First-principles data

We ran hybrid DFT (HSE06) on a neutral In-on-Bi antisite in In9SnBi2 (P4/mmm) (24-atom cell, from the pure elements) (remark: doubtful: it includes the strain energy of another functional's geometry) and found that its formation enthalpy is -0.14 eV.
When a neutral Pt vacancy (4-fold site) in La2MnPt3As4 (P-4m2) (30-atom cell, from the pure elements) is calculated with PET-OMat-S (machine-learned potential) (remark: not the ground state), the formation enthalpy is 1.23 eV.
We ran r2SCAN-L on Teᵢ× in MoTiW₂Te₈ (P6̄m2) (36-atom simulation cell, with respect to the elemental phases) (remark: doubtful: it includes the strain energy of another functional's geometry) and found that its formation enthalpy is 2.09 eV.
When Va(Y)× (12-fold site) in Zn₈Ru₃Y₃ (C2/m) (28-atom simulation cell, with respect to the elemental phases) is calculated with DFT-PBEsol, the formation enthalpy is 3.21 eV.
When Va(Ge)× (site 5 of 6) in Sn₂Ge₆Se₇Te (Pm) (32-atom simulation cell, with respect to the elemental phases) is calculated with r2SCAN+rVV10 (remark: doubtful: the cells may differ in a second way, such as a distortion that only some of them made, so their differences needn't come from the stated change), the formation enthalpy is 1.99 eV.
When Taᵢ× in Ta₂Hf₂SSe₇ (P3m1) (36-atom simulation cell, with respect to the elemental phases) is calculated with rev-vdW-DF2 (remark: doubtful: it includes the strain energy of another functional's geometry), the formation enthalpy is 1.07 eV.
When Hfᵢ× in Hf₂SrN₃ (Immm) (30-atom simulation cell, with respect to the elemental phases) is calculated with DFT (r2SCAN), the formation enthalpy is 6.02 eV.
We ran hybrid DFT (HSE06) on a neutral Ge vacancy in Sn2Ge3SiN8 (R3m) (28-atom cell, from the pure elements) (remark: doubtful: it includes the strain energy of another functional's geometry) and found that its formation enthalpy is 7.32 eV.